Calculated properties

DFT-r2SCAN gives Y3Pd4Zn4 in Immm a cell volume per atom of 18.8 Å³/atom.